First-principles data

AlGa2P2Sb (Imm2), under biaxial strain of -1.5% in the (001) plane
functional: GGA-PBEsol
mh* (harmonic average over directions): 0.189 mₑ
strain energy Es: 3.775 meV atom⁻¹
mean in-plane stress σ∥ (positive = tensile): -1.799 GPa

SnSiO4 (Pmmm), at 5 GPa
functional: r²SCAN
longest Si bond length in the first coordination shell: 1.977 angstrom
change in cell volume: -1.949 %

Hf2TiMoSi4 (Pm), +1% biaxial strain in the (001) plane
functional: GGA-PBE
density of states within about 0.2 eV of the Fermi energy: 0.577 states/eV per atom
strain energy Es: 2.487 meV atom⁻¹
mean in-plane stress σ∥ (positive = tensile): 2.528 GPa

WHfSe5 (I4mm)
functional: AM05
average volume per atom: 39 A^3/atom

tetragonal BiOI (P4/nmm)
functional: PBE+D3(BJ)
remark: without LO-TO splitting
highest Γ-point phonon frequency: 428 cm^-1

Al4Pt3 (C2/m), at the lattice parameters of Ni3Al4
functional: GGA-PBEsol
density of states within about 0.2 eV of the Fermi energy: 0.305 states/eV per atom

CdSiN2 (R3m), 16 GPa
functional: MACE-MPA-0 (machine-learned potential)
lowest q = 0 optical phonon frequency ν_opt (minus sign if imaginary): 94.84 cm^-1

tin dioxide (SnO2) (P6_222)
functional: WC
remark: doubtful: it includes the strain energy of another functional's geometry
structural energy difference relative to the Fd-3m form: -44.81 meV atom⁻¹

VTaS5 (I4mm), at the lattice parameters of TaNbS5
functional: LDA
magnetic moment per atom: 0.0 μ_B/atom

Al2NiRu (P4/mmm), under +4.5% shear between [100] and [001]
functional: LAK
computed Eg: 0.0 eV

Al2GaAs3 (Cmcm)
functional: PET-OMat-S (machine-learned potential)
formation energy from the elements: -0.1 eV atom⁻¹

ordered InP0.6As0.4 (Cm), -1.5% axial strain in the [001] direction
functional: GGA-PBE
strain energy Es: 1.756 meV atom⁻¹
uniaxial stress (tension positive): -1.365 GPa